At the r2SCAN molecular dynamics level, the recoil ejection of CuH from the surface of initially bare Cu(111), then modified (added H: 18.2 per nm²) (kick along the outward normal to the group CuH as a whole with ligands that it shared with its neighbours, which has 9 Cu-Cu, 2 Cu-H and 2 H-Cu bonds to the surface and whose Cu lies 0.85 Å below the highest atom, 0.66 nm² cell at 0 K) (remark: not checked against measurements) shows an estimated residual outward kinetic energy of Cu after escape, for a recoil energy of 5.732 eV of 0.12 eV, an estimated residual outward kinetic energy of Cu after escape, for a recoil energy of 6.047 eV of 0.44 eV and an estimated residual outward kinetic energy of Cu after escape, for a recoil energy of 7.094 eV of 1.48 eV.